{"formula": "ReNCl4", "sg": "No. 79", "case": "neutral Re vacancy (V(Re)), relative to the pure elements, supercell of 24 atoms", "xc": "rev-vdW-DF2", "formation energy [eV]": 5.35}
{"formula": "MgCdZnO3", "sg": "P3m1", "case": "neutral Cd-on-Mg antisite, 24-atom cell, from the pure elements", "xc": "PBEsol+D3(BJ)", "remark": "doubtful: it includes the strain energy of another functional's geometry", "formation energy [eV]": 3.51}
{"formula": "ordered HfS0.5SeTe0.5", "sg": "No. 156", "case": "neutral S-on-Se antisite (S(Se)) (site 1 of 2), relative to the pure elements, supercell of 24 atoms", "xc": "LDA", "remark": "doubtful: it includes the strain energy of another functional's geometry", "formation energy [eV]": -0.45}
{"formula": "ordered W0.5Mo0.5C", "sg": "No. 25", "case": "neutral Mo vacancy (V(Mo)), relative to the pure elements, supercell of 32 atoms", "xc": "PET-OMat-S (machine-learned potential)", "formation energy [eV]": 5.52}
{"formula": "MgHgSeTe", "sg": "P3m1", "case": "neutral O interstitial, 36-atom cell, from the pure elements", "xc": "PBEsol", "formation energy [eV]": -1.55}
{"formula": "CdZnIn4O8", "sg": "F-43m", "case": "neutral O vacancy (next to 1 Cd and 3 In), 28-atom cell, from the pure elements", "xc": "PBE+D3", "remark": "doubtful: it includes the strain energy of another functional's geometry", "formation energy [eV]": 3.47}
{"formula": "ScSi2NbTe8", "sg": "No. 8", "case": "neutral Si vacancy (V(Si)) (next to 1 Sc and 3 Te), relative to the pure elements, supercell of 36 atoms", "xc": "PET-OMat-S (machine-learned potential)", "formation energy [eV]": 0.42}
{"formula": "WMoSSe3", "sg": "Cm", "case": "neutral W-on-Mo antisite (next to 3 S and 3 Se), 24-atom cell, from the pure elements", "xc": "MACE-MPA-0+D3(BJ) (machine-learned potential)", "formation energy [eV]": 0.19}
{"formula": "KFeSe2", "sg": "No. 15", "case": "neutral Fe vacancy (V(Fe)), relative to the pure elements, supercell of 32 atoms", "xc": "PBEsol", "formation energy [eV]": 2.15}
{"formula": "InGa2As3", "sg": "No. 8", "case": "neutral In vacancy (V(In)), relative to the pure elements, supercell of 30 atoms", "xc": "SCAN", "remark": "doubtful: it includes the strain energy of another functional's geometry", "formation energy [eV]": 3.11}
{"formula": "InGaP2", "sg": "P3m1", "case": "neutral Ga-on-In antisite, 36-atom cell, from the pure elements", "xc": "r2SCAN", "formation energy [eV]": -0.39}
{"formula": "rucklidgeite (PbBi2Te4)", "sg": "No. 166", "case": "neutral Pb-on-Te antisite (Pb(Te)) (3-fold site), relative to the pure elements, supercell of 28 atoms", "xc": "rVV10", "formation energy [eV]": 1.23}